DFT results

Mg₂NiRh (P4/mmm); OFR2; volume per atom 14.0 Å^3/atom